Simulation summary

## monoclinic Au3Cu6Si (space group C2/m)
r2SCAN meta-GGA results
density ρ: 12.35 g/cc
energy relative to the most stable decomposition products: 44 meV atom⁻¹
atomisation energy per atom: 3.85 eV atom⁻¹
total DOS at the Fermi energy: 0.29 per eV per atom

## ilmenite-type zinc metatitanate
r2SCAN+U results
density ρ: 5.18 g/cc
energy relative to the most stable decomposition products: 11 meV atom⁻¹
experiment: density 5.12 g/cm³ (298 K)

## cubic InSc (space group Pm-3m)
r2SCAN meta-GGA results
density ρ: 5.95 g/cc
energy relative to the most stable decomposition products: 49 meV atom⁻¹
atomisation energy per atom: 3.71 eV atom⁻¹
total DOS at the Fermi energy: 0.55 per eV per atom

## orthorhombic Ga2Pt2Rh3 (space group Ibam)
r2SCAN meta-GGA results
density ρ: 13.60 g/cc
energy relative to the most stable decomposition products: 103 meV atom⁻¹
atomisation energy per atom: 5.13 eV atom⁻¹
total DOS at the Fermi energy: 0.89 per eV per atom

## cubic Sc2Ag2SF6 (space group Fd-3m)
r2SCAN meta-GGA results
density ρ: 4.42 g/cc
energy relative to the most stable decomposition products: 79 meV atom⁻¹
atomisation energy per atom: 5.04 eV atom⁻¹

## NaCa3CeV3O13 (space group P-1)
r2SCAN+U results
density ρ: 3.80 g/cc
energy relative to the most stable decomposition products: 21 meV atom⁻¹

## tetragonal Mg2SnO4 (magnesium orthostannate) (space group P4122)
r2SCAN meta-GGA results
density ρ: 4.76 g/cc
energy relative to the most stable decomposition products: -11 meV atom⁻¹
atomisation energy per atom: 5.09 eV atom⁻¹
experiment: Mg2SnO4 (Fd-3m): density 4.74 g/cm³

## NiPt7 (space group P-43m)
r2SCAN meta-GGA results
density ρ: 19.89 g/cc
energy relative to the most stable decomposition products: 9 meV atom⁻¹
atomisation energy per atom: 5.60 eV atom⁻¹
total DOS at the Fermi energy: 0.98 per eV per atom

## rhombohedral CuTb8Ag8Rb15Cl48 (space group R3m)
r2SCAN meta-GGA results
density ρ: 3.55 g/cc
energy relative to the most stable decomposition products: 33 meV atom⁻¹

## cubic Al3Zn (space group Pm-3m)
r2SCAN meta-GGA results
density ρ: 3.87 g/cc
energy relative to the most stable decomposition products: 41 meV atom⁻¹
atomisation energy per atom: 3.02 eV atom⁻¹
total DOS at the Fermi energy: 0.35 per eV per atom

## tetragonal Bi3O2Se3 (space group I4/mmm)
r2SCAN+rVV10 results
density ρ: 8.24 g/cc
energy relative to the most stable decomposition products: 39 meV atom⁻¹
atomisation energy per atom: 3.48 eV atom⁻¹

## monoclinic Hf2Te7 (space group P21/m)
r2SCAN+D4 results
density ρ: 7.00 g/cc
energy relative to the most stable decomposition products: 31 meV atom⁻¹

## monoclinic NaSbSe2 (space group C2/c)
r2SCAN+rVV10 results
density ρ: 4.74 g/cc
energy relative to the most stable decomposition products: -56 meV atom⁻¹
atomisation energy per atom: 3.08 eV atom⁻¹
experiment: NaSbSe2 (β, NaCl type, high-temperature modification, Fm-3m): density 4.73 g/cm³ (X-ray density)

## tetragonal In2Au4Na (space group I4/mmm)
MS2 results
density ρ: 12.40 g/cc
total DOS at the Fermi energy: 0.33 per eV per atom

## triclinic ZrHfI8 (space group P-1)
r2SCAN meta-GGA results
density ρ: 4.86 g/cc
energy relative to the most stable decomposition products: 1 meV atom⁻¹
atomisation energy per atom: 3.28 eV atom⁻¹

## rhombohedral Bi6Pb3Ca3Te16 (space group R-3m)
r2SCAN+rVV10 results
density ρ: 7.02 g/cc
energy relative to the most stable decomposition products: 63 meV atom⁻¹
atomisation energy per atom: 3.15 eV atom⁻¹
total DOS at the Fermi energy: 0.61 per eV per atom

## rhombohedral Ga4ScN5 (space group R3m)
r2SCAN meta-GGA results
density ρ: 5.64 g/cc
energy relative to the most stable decomposition products: 87 meV atom⁻¹
atomisation energy per atom: 4.78 eV atom⁻¹

## triclinic AlCsAs2Se4S (space group P1)
r2SCAN meta-GGA results
density ρ: 3.92 g/cc
atomisation energy per atom: 3.26 eV atom⁻¹

## ZnMo3F20 (space group P-1)
r2SCAN+U+rVV10 results
density ρ: 3.83 g/cc
energy relative to the most stable decomposition products: 52 meV atom⁻¹

## tetragonal LiGaO2 (lithium gallium oxide) (space group I41/amd)
r2SCAN meta-GGA results
density ρ: 5.20 g/cc
energy relative to the most stable decomposition products: 64 meV atom⁻¹
experiment: LiGaO2 (orthorhombic, class 2mm, Pna21): density 4.19 g/cm³

## CdZnHf4N3 (space group P3m1)
r2SCAN meta-GGA results
density ρ: 12.00 g/cc
energy relative to the most stable decomposition products: 81 meV atom⁻¹
atomisation energy per atom: 5.98 eV atom⁻¹
total DOS at the Fermi energy: 0.35 per eV per atom

## TmCuW2O8 (space group P2/c)
HSE06 hybrid DFT results
density ρ: 8.27 g/cc
energy relative to the most stable decomposition products: 50 meV atom⁻¹

## monoclinic HgRbI3 (space group P21/c)
r2SCAN+rVV10 results
density ρ: 5.20 g/cc
energy relative to the most stable decomposition products: -4 meV atom⁻¹
atomisation energy per atom: 2.09 eV atom⁻¹

## orthorhombic Ga3Fe7W2 (space group Immm)
r2SCAN meta-GGA results
density ρ: 10.55 g/cc
energy relative to the most stable decomposition products: 129 meV atom⁻¹
atomisation energy per atom: 4.73 eV atom⁻¹
total DOS at the Fermi energy: 0.54 per eV per atom

## hexagonal SnTa3CsSb4 (space group P6/mmm)
r2SCAN+rVV10 results
density ρ: 8.06 g/cc
atomisation energy per atom: 4.80 eV atom⁻¹
total DOS at the Fermi energy: 0.208 per eV per atom

## monoclinic In5O6HCl4 (space group P21/m)
r2SCAN+rVV10 results
density ρ: 4.85 g/cc
energy relative to the most stable decomposition products: 30 meV atom⁻¹
atomisation energy per atom: 4.01 eV atom⁻¹

## orthorhombic NiSc2As (space group Cmcm)
r2SCAN meta-GGA results
density ρ: 4.88 g/cc
energy relative to the most stable decomposition products: 112 meV atom⁻¹
atomisation energy per atom: 4.81 eV atom⁻¹
total DOS at the Fermi energy: 0.62 per eV per atom

## orthorhombic Sc2La2Sr2O7S (space group Cmmm)
r2SCAN meta-GGA results
density ρ: 5.06 g/cc
energy relative to the most stable decomposition products: 52 meV atom⁻¹
atomisation energy per atom: 6.49 eV atom⁻¹

## orthorhombic Sc2GeS4 (space group Pnma)
r2SCAN meta-GGA results
density ρ: 3.25 g/cc
energy relative to the most stable decomposition products: 78 meV atom⁻¹
atomisation energy per atom: 4.97 eV atom⁻¹

## tetragonal Y2WO6 (yttrium oxytungstate) (space group P42/mnm)
r2SCAN meta-GGA results
density ρ: 6.24 g/cc
energy relative to the most stable decomposition products: 95 meV atom⁻¹
atomisation energy per atom: 6.92 eV atom⁻¹
experiment: Y2WO6 (P21/m): density 6630 kg/m³, or 6.63 g/cm³

## Pt2TlIn (space group Pmmn)
r2SCAN meta-GGA results
density ρ: 13.97 g/cc
energy relative to the most stable decomposition products: 1 meV atom⁻¹
atomisation energy per atom: 4.37 eV atom⁻¹
total DOS at the Fermi energy: 0.33 per eV per atom

## rhombohedral HfNa8Si6O18 (space group R-3m)
r2SCAN meta-GGA results
density ρ: 3.38 g/cc
energy relative to the most stable decomposition products: -8 meV atom⁻¹
atomisation energy per atom: 5.63 eV atom⁻¹